Simulation summary

| formula | symmetry | system | theory | remark | result |
|---|---|---|---|---|---|
| Ti₂YS₄I(101) surface | P4/mmm, no. 123 | d_slab = 12.4 Å | PBEsol | - | density of states within about 0.2 eV of the Fermi level 0.493 states/eV per atom |
| GaCoZr₂(110) surface | P2₁/m, no. 11 | d_slab = 9.1 Å | r²SCAN+rVV10 | - | density of states within about 0.2 eV of the Fermi level 0.924 states/eV per atom |
| Rh₄MnHf₅(101) surface | P4/mmm, no. 123 | d_slab = 9.4 Å | PBEsol | doubtful | density of states within about 0.2 eV of the Fermi level 0.956 states/eV per atom |
| AlCa₂Sr | - | (110)-oriented slab, ~8 Å thick, indexed on the ordered crystal's axes, outermost Ca replaced by Y | HSE06 | - | density of states within about 0.2 eV of the Fermi level 0.774 states/eV per atom |
| 1T-HfTe2 | P-3m1 | sheet, 1 layer | r2SCAN | - | density of states within about 0.2 eV of the Fermi level 0.186 states/eV per atom |
| NbTa₂AsP₂ | - | (010)-oriented slab, film thickness ca. 15 Å, Miller–Bravais indices {10-10} in the underlying hexagonal lattice | r2SCAN | - | density of states within about 0.2 eV of the Fermi level 0.306 states/eV per atom |
| NiEuGe₃(100) surface | I4mm, no. 107 | d_slab = 8.6 Å | HSE06 | - | density of states within about 0.2 eV of the Fermi level 0.352 states/eV per atom; spin polarisation near the Fermi level 12.83 %; largest spin moment on one atom 6.931 μB |
| Zr₂HfC₃(101̄0) surface | P3̄m1, no. 164 | d_slab = 5.7 Å | TM | - | density of states within about 0.2 eV of the Fermi level 0.608 states/eV per atom |
| YLaSeS(112̄0) surface | R3m, no. 160 | d_slab = 16.1 Å | r2SCAN | - | density of states within about 0.2 eV of the Fermi level 0.580 states/eV per atom |
| CaMg5La2 | I4/mmm | (100) surface, 7.4 Å film | PBEsol | - | density of states within about 0.2 eV of the Fermi level 1.049 states/eV per atom |
| Al₅Ni₂Ti(100) surface | I4/mmm, no. 139 | d_slab = 9.8 Å | r²SCAN+rVV10 | - | density of states within about 0.2 eV of the Fermi level 0.438 states/eV per atom |
| AgTa₈(100) surface | I4/mmm, no. 139 | d_slab = 9.6 Å | MS-PBEl | - | density of states within about 0.2 eV of the Fermi level 1.026 states/eV per atom |